Simulation summary

Q: What does SevenNet-0 (machine-learned potential) give for monoclinic Sc2Cu6Ge (space group C2/m) (remark: doubtful: it relaxed to a cell whose proportions differ from the given one's by over 8%)?
A: The shear modulus (Hill average) is 24.33 GPa, the Young's modulus (Hill average) is 67.75 GPa, the highest zone-centre vibration of the computed cell is 303.5 cm⁻¹, the Poisson's ratio (Hill average) is 0.392, the longitudinal speed of sound in a polycrystal is 4.471 km/s and the transverse speed of sound in a polycrystal is 1.883 km/s.

Task: estimate the HSE result for a (001)-oriented tetragonal Pt8Ge surface (space group I4/mmm) (slab thickness = 5.9 Å).
Answer: work function 5.6 eV

Task: estimate the GGA-PBEsol result for monoclinic Li6TaNbO8 (space group Pm).
Answer: static dielectric constant 7

Task: estimate the GGA-PBEsol result for a (110)-oriented cubic HfFePtAl surface (space group F-43m) (slab thickness = 6.6 Å) (remark: doubtful).
Answer: surface energy 2.0 J/m²

Q: What does GGA-PBEsol give for a (001)-oriented monoclinic Ti2NbPd8 surface (space group C2/m) (slab thickness = 12.0 Å)?
A: The surface energy is 2.0 J/m².

Q: What does GGA-PBEsol give for neutral Vac_Rh in trigonal Ru3RhPt2 (space group P3m1) (54 atoms per supercell, pure elements as reference)?
A: The formation energy is 2.0 eV.

Q: What does MS-B86bl give for rhombohedral MgRh2Bi4 (space group R-3m)?
A: The density of states within about 0.4 eV of the Fermi level is 0.520 states/eV per atom.

Task: estimate the HSE result for a thin film exposing the (101) face of WRh3Al2 (film thickness ca. 11 Å, Miller indices {301} in the underlying tetragonal lattice, Ga substitution at the outermost Al positions).
Answer: work function 4.0 eV

Task: estimate the LDA result for Ni2Pt2AlSi7 (space group Fmm2) (remark: doubtful: it includes the strain energy of another functional's geometry).
Answer: energy of mixing from NiPtAl4 and NiPtSi4 in the P4/mmm structure -50.43 meV/atom

Task: estimate the HSE result for Sr_In (4-fold site) in tetragonal indium monotelluride (space group I4/mcm) (1 in every 16 substituted).
Answer: calculated gap between filled and empty levels 0.000 eV

Q: What does BEEF-vdW give for a (110)-oriented orthorhombic Ca2Zn3Ge surface (space group Pmc21) (slab thickness = 3.8 Å)?
A: The work function is 4.4 eV.

Task: estimate the mTASK result for Hf substituting for Mo (site 2 of 2) in beta′-MoO3 (space group P21/c) (1 in 8).
Answer: calculated gap between filled and empty levels 1.520 eV